Computed values

DSH run on SrVI4 [P2/m, #10] finished: maximum atom-resolved spin moment = 2.740 μ_B
GAM run on CaSnO3 [I4/mcm, #140] finished: formation energy per atom = -1.95 eV/atom